{"compound": "isolated slab with 3 metal-atom layers built from bulk P21/c HfO2 in the (110) orientation", "system": "bare", "method": "r²SCAN+rVV10", "remark": "not checked against measurements; it may have no barrier to the lower form; only metastable", "surface stress f along the 5.25 Å cell axis (f > 0 for tension) [N/m]": -0.26, "tension-positive surface stress at right angles to the cell's 5.25 Å side [N/m]": 4.71, "magnitude of the shear component of the surface stress along the 5.25 Å axis [N/m]": 0.23}
{"compound": "free-standing Hf0.5Zr0.5O2 slab (parent phase: polar orthorhombic Pca21, orientation: (011), cation layers: 8)", "system": "polar axis c, Hf and Zr in alternate planes, with 3 H2O taken up on each face and 1 × (H⁺ taken off on the positive face and H⁺ added on the negative face) per 37 Å² cell", "method": "r²SCAN+rVV10", "remark": "not checked against measurements", "surface stress f along the 5.25 Å cell axis (f > 0 for tension) [N/m]": -0.53, "tension-positive surface stress at right angles to the cell's 5.25 Å side [N/m]": 0.87, "magnitude of the shear component of the surface stress along the 5.25 Å axis [N/m]": 0.10}